low-density amorphous InGaZnO₄ (5.24 g/cm³), O atom (bonded to 1 In, 1 Ga and 1 Zn; 2.89 Å from the defect) at interstitial H (charge -1; as H on metal; nearest metals Zn at 1.6 Å, Zn at 1.7 Å, Ga at 3.0 Å, In at 3.1 Å and Zn at 3.1 Å) | DFT-r2SCAN (remark: not checked against measurements; a learned potential made the glass; usually not the lowest form at this charge; includes a lasting rearrangement of the glass; without the cell's charged background, about 0.2 eV higher per unit of positive charge; with the core hole its sign may differ) | initial-state O 1s binding-energy shift (relative to its element's mean in the defect-free film) -0.57 eV | initial-state O 1s binding-energy shift (relative to the same atom without the defect) -0.41 eV
a-SiO₂ with a surface OH coverage of 4.1 per nm², reaction O-H* + HfCp(NMe2)3 → O-Hf(C5H5)(NMe2)2* + HNMe2 (HfCp(NMe2)3 = (cyclopentadienyl)tris(dimethylamido)hafnium) at a full inhibitor layer of acetic acid (bound by AcOH + OH* → C2H3O2* + H2O; 3.4 per nm²), less one molecule per cell,, surface cell area 1.45 nm², p = 10 Pa | transition-state theory on r2SCAN+rVV10 (remark: not checked against measurements; from a constrained structure, not a true saddle; one patch of a glass that a learned potential made; the slab has a lower form; with estimated vibrations) | Arrhenius activation energy of the reaction from the adsorbed state (250 °C) 0.57 eV | log10 of the prefactor of the reaction from the adsorbed state in s⁻¹ (250 °C) 10.2 | log10 of the rate constant of the reaction from the adsorbed state in s⁻¹ (250 °C) 4.8 | log10 of the reverse rate constant in s⁻¹ (250 °C) 1.2 | log10 of the reaction probability per collision (250 °C) -6.5
amorphous HfO2 with 6.7 OH per nm², Hf atom (in C8H25HfN4; bonded to 4 N, and to 2 O of the surface) of reacted Hf(NMe2)4 (turned into C8H25HfN4 (with H from the slab, on Hf and O)), coverage 0.84 per nm² | PBEsol ΔSCF on r2SCAN+rVV10 geometries (remark: its lab check passed, but had no case like this; one small patch, and a learned potential made the glass; its calibration, in a metal, may not carry over; other products may be lower; less sure for a transition metal in a compound) | core-level Hf 4f7/2 binding energy (from the vacuum level of the adsorbate-free surface, calibrated to one measured line) 20.19 eV